DFT results

[optB88-vdW//rev-vdW-DF2] Si2H6* on Si-terminated t-WSi2(112) (remark: the same calculation in rev-vdW-DF2 missed its lab check): adsorption energy (negative if bound) = -0.46 eV, formation energy (against SiH4(g) and H2(g)) = -0.33 eV
[hybrid DFT (HSE06)] HfO2 (space group P42/nmc), B on O's site, with the pure elements as reservoirs (remark: not checked against measurements): formation energy with Fermi level at valence band top (charge -3) = 21.89 eV